Crystal, Space group, Theory, Elastic tensor component C44 [GPa], Hill-averaged Poisson ratio, Polycrystalline longitudinal sound velocity [km/s], Transverse acoustic velocity vT in polycrystalline form [km/s], Debye temperature ΘD from the average sound velocity [K]
MgHfPd2, No. 225, PBEsol, 60.64, 0.360, 4.421, 2.067, 271.4
Sr4ZnCdPb4O2S12, No. 81, MACE-MPA-0 (machine-learned potential), 14.57, 0.312, 3.452, 1.803, 200.9